First-principles data

complex perovskite Ca₃MgNb₂O₉ by r2SCAN shifted to the HSE06 gap => direct optical absorption onset E_onset at 1 μm⁻¹ 5.09 eV, calculated absorption onset relative to the band gap 0.09 eV, direct optical absorption onset E_onset at 10 μm⁻¹ 5.26 eV, linear absorption coefficient (direct transitions, 589 nm) 0.00 per μm, ideal PCE at 0.5 μm absorber thickness (direct transitions only) 0.0 %
C₃₂H₃₀Cl₂N₆Pd (space group C2) by r2SCAN+rVV10 => electron occupation of the 2p subshell per carbon atom 2.9, carbon 2p band centre (filled states only, valence band top at zero) -4.85 eV, electron occupation of the 3p subshell per chlorine atom 5.6, chlorine 3p band centre (filled states only, valence band top at zero) -1.25 eV
KNa₂PuI₆ (space group R3) by r2SCAN+rVV10 => saturation magnetization 0.14 T
CaY₂Au₄Zn (space group R3̄m) by r²SCAN => ρλ along the worst axis 16.3 ×10⁻¹⁶ Ω m²
Sc₂Re₃Si₄ (space group P4₁2₁2) by r²SCAN => ρλ along the worst axis 61.1 ×10⁻¹⁶ Ω m²
C11H11F5O3S (space group P-1) by r2SCAN+rVV10 => shortest C–H distance 1.08 Å, shortest C–O distance 1.22 Å, closest C–C contact distance 1.36 Å, shortest S–F distance 1.60 Å
Na3TiV2O6 (space group C2/m) by r2SCAN+U => energy above hull (E_hull) 0.0 meV/atom, density ρ 4.13 g/cm3
CuMg₃Sn₂S₈ (space group Imm2) by HSE => calculated direct gap E_g^dir 0.11 eV